Computed values

compound & system & theory & remark & r(Si-O) [Å] & shortest Si–C bond length [Å] & maximum Si–C bond length [Å] & Si–O bond length to the adsorbate [Å] \\
\hline
TMS-functionalized α-cristobalite SiO2(101) with 2.4 O-TMS and 2.4 OH per nm² & surface Si atom (bonded to O and 2 C, and to O of the adsorbate; 1.2 Å below the adsorbate-free surface's top heavy atom) beside reacted COS (turned into C2H3OS (with CH3 from the slab, on Si)), coverage 0.61 per nm² & r²SCAN+rVV10 & one of several forms of this termination; other products may be lower & 1.63 & 1.84 & 1.85 & 1.71 \\